MoPt3Zn2 (space group No. 123) by r2SCAN => density of states within about 0.4 eV of the Fermi level 0.424 states/eV per atom